Simulation summary

compound	space group	system	functional	remark	electron affinity [eV]	observed
ordered Ga0.5Al0.5N	-	thin (11-20)-oriented layer, about 8 Å thick, with In for the outermost Ga	LDA	-	4.1	-
Sn	P63/mmc	(0001) facet, 3.8 Å film, hydrogen-capped	GGA-PBE	-	4.6	-
ordered Hf0.5Zr0.5O2	Pc	(010) facet, 15.9 Å film	GGA-PBE	-	3.5	-
FeAsS	P21/c	(001) facet, 5.3 Å film	LAK	doubtful	5.0	-
ZnTe	-	(110) facet, 13.1 Å film	rSCAN	-	3.5	ZnTe (zincblende, F-43m): electron affinity 3.53 eV (300 K)
TiMo3S6Se2	Cm	2D sheet, 1 layer	PBE+D3(BJ)	doubtful	5.7	-
tetradymite-type Sb2SeTe2	R-3m	sheet, 3 layers	PBE+D3(BJ)	-	4.4	-
Zn3S2Se	Imm2	(100) facet, 3.9 Å film	GGA-PBEsol	-	3.3	-